{"formula": "zinc-blende GaAs", "sg": "F-43m", "case": "vanadium (V, which isn't a vacancy) on Ga's site, charge -1, spin 3/2, about C3v symmetry", "xc": "HSE06", "net unpaired spin on all arsenic atoms combined [electrons]": 0.04, "net unpaired spin on all gallium atoms combined [electrons]": 0.18, "net unpaired spin on all vanadium atoms combined [electrons]": 2.78}